Simulation summary

compound & symmetry & functional & remark & highest zone-center phonon frequency [cm-1] \\
\hline
CoPt2NiAl4 & Amm2 & PET-OMat-S (machine-learned potential) & without LO-TO splitting & 362 \\